First-principles data

Sn$_2$Si$_5$C$_6$Ge in R3m, B$_\text{C}$ (site 4 of 6), sublattice concentration 1/18
functional: PBEsol
remark: doubtful: it relaxed to a cell whose proportions differ from the given one's by over 8%
electronic density of states near the Fermi level (within about 0.4 eV): 0.076 states/eV per atom

Ta$_2$WMo in F$\bar{4}$3m, V$_\text{Mo}^{0}$, periodic cell with 32 atoms
functional: PBEsol
electronic density of states near the Fermi level (within about 0.4 eV): 0.793 states/eV per atom

wurtzstannite CZGS
functional: HISS
theoretical largest E$_g$ near the Fermi energy: 2.381 eV
theoretical HOMO-LUMO gap: 2.381 eV
experiment: band gap = 2.1 eV (orthorhombic)

MnCu$_3$Te$_4$ in P$\bar{4}$3m
functional: N12
net magnetic moment μ: 0.3 μB per atom

6R-calcium disilicide, (11$\bar{2}$0) slab, film thickness 3.9 Å
functional: MACE-MPA-0 (machine-learned potential)
surface formation energy: 0.8 J m-2

SrLaAg$_{10}$ in Pmmm, La$_\text{i}^{0}$, periodic cell with 24 atoms
functional: PBEsol
electronic density of states near the Fermi level (within about 0.4 eV): 0.554 states/eV per atom

Ga$_4$Al$_3$P$_3$Sb$_4$ in R3m
functional: MACE-MPA-0 (machine-learned potential)
compression modulus: 59 GPa

wolframite-type scandium orthotantalate, Hf$_\text{Ta}$, sublattice concentration 1/4
functional: r²SCAN
lattice parameter a: 4.839 Å
b-axis length: 5.712 Å
lattice parameter c: 5.166 Å
mean distance between the dopant and its 6 nearest neighbours: 2.078 Å
relative variation of the volume per atom: 1.429 %

Fe$_4$Ge, (110) surface slab, ≈9 Å thick, Fe → Mo substitution at the outermost Fe sites
functional: r²SCAN
remark: doubtful
net magnetic moment μ: 1.4 μB per atom

Fr$_5$Br$_2$I$_3$ in C2/m
functional: PET-MAD-S 1.6 (machine-learned potential)
mean atomic volume: 57 Å^3/atom

MgHfZrPd in P4mm, (110) slab, film thickness 9.2 Å
functional: r²SCAN
average nearest-neighbor distance: 2.800 Å
film thickness (nucleus to nucleus): 7.073 Å
smallest interatomic separation: 2.693 Å

Ga$_2$ScAl$_3$N$_4$P$_2$ in Cm
functional: r²SCAN
electron effective mass m*: 0.20 m_e